First-principles data

At the r²SCAN level, Pt₁₂AuSb₃ (P4/mmm) shows a Vzz(Au) of 6.33 ×10²¹ V/m², an electric field gradient asymmetry η at the gold nucleus of 0.00, an Au NQCC (absolute value) of 83.7 MHz and a highest Au NQR frequency of 41.8 MHz.
At the r2SCAN+rVV10 level, Au₂BiSb (R3̄m) shows a Vzz(Au) of 0.90 ×10²¹ V/m², an electric field gradient asymmetry η at the gold nucleus of 0.00, an Au NQCC (absolute value) of 11.9 MHz and a highest Au NQR frequency of 5.94 MHz.
According to r²SCAN, LaIr₆Ge₆ (P6/mmm) has a Vzz(Ir) of 6.56 ×10²¹ V/m² and an electric field gradient asymmetry η at the iridium nucleus of 0.08.
At the r²SCAN level, ScPt₂Ga (I4/mmm) shows a Vzz(Pt) of -3.71 ×10²¹ V/m² and an electric field gradient asymmetry η at the platinum nucleus of 0.00.
At the r²SCAN level, Y₂OsB₆ (Pbam) shows a Vzz(Os) of 5.56 ×10²¹ V/m², an electric field gradient asymmetry η at the osmium nucleus of 0.88, an Os NQCC (absolute value) of 116 MHz and a highest Os NQR frequency of 64.8 MHz.
At the r²SCAN level, NpAuGa (P6₃/mmc) shows a Vzz(Au) of 33.0 ×10²¹ V/m², an electric field gradient asymmetry η at the gold nucleus of 0.04, an Au NQCC (absolute value) of 436 MHz and a highest Au NQR frequency of 218 MHz.
According to r2SCAN+rVV10, FrAuNpSe₃ (Cmcm) has a Vzz(Au) of -9.46 ×10²¹ V/m², an electric field gradient asymmetry η at the gold nucleus of 0.05, an Au NQCC (absolute value) of 125 MHz and a highest Au NQR frequency of 62.6 MHz.
At the r²SCAN level, CoRhPt (C2/m) shows a Vzz(Co) of 2.59 ×10²¹ V/m², an electric field gradient asymmetry η at the cobalt nucleus of 0.28, a Co NQCC (absolute value) of 26.3 MHz, a highest Co NQR frequency of 5.58 MHz and an electric field gradient asymmetry η at the rhodium nucleus of 0.23.
According to r²SCAN, La₂PdAu (P2₁/m) has a Vzz(Au) of 17.7 ×10²¹ V/m² and an electric field gradient asymmetry η at the gold nucleus of 0.06.
According to r²SCAN, CaMgPt₂Al₂ (P3̄m1) has a Vzz(Pt) of 16.8 ×10²¹ V/m² and an electric field gradient asymmetry η at the platinum nucleus of 0.00.
According to r2SCAN+rVV10, Na₃Tl₃HgBr₈ (R3̄m) has a Vzz(Hg) of 1.38 ×10²¹ V/m², an electric field gradient asymmetry η at the mercury nucleus of 0.00, a Hg NQCC (absolute value) of 13.0 MHz and a highest Hg NQR frequency of 6.48 MHz.
At the r²SCAN level, Hg₂B₁₂H₁₂ (P2₁/c) shows a Vzz(Hg) of -56.5 ×10²¹ V/m², an electric field gradient asymmetry η at the mercury nucleus of 0.19, a Hg NQCC (absolute value) of 528 MHz and a highest Hg NQR frequency of 266 MHz.
At the r2SCAN+rVV10 level, Cs5AuBi2 (R-3m) shows a Vzz(Au) of -43.8 ×10²¹ V/m², an electric field gradient asymmetry η at the gold nucleus of 0.00, an Au NQCC (absolute value) of 580 MHz and a highest Au NQR frequency of 290 MHz.
According to r²SCAN, MnNiIrGa (I-4m2) has a Vzz(Ir) of 10.8 ×10²¹ V/m², an electric field gradient asymmetry η at the iridium nucleus of 0.00, an Ir NQCC (absolute value) of 213 MHz and a highest Ir NQR frequency of 107 MHz.
According to r²SCAN, ScPt₂In (Cmcm) has a Vzz(Pt) of 21.1 ×10²¹ V/m² and an electric field gradient asymmetry η at the platinum nucleus of 0.96.
According to r²SCAN, LaGe (Pnma) has a Vzz(La) of 5.66 ×10²¹ V/m², an electric field gradient asymmetry η at the lanthanum nucleus of 0.25, a La NQCC (absolute value) of 28.2 MHz, a highest La NQR frequency of 6.00 MHz, a Vzz(Ge) of -11.4 ×10²¹ V/m² and an electric field gradient asymmetry η at the germanium nucleus of 0.41.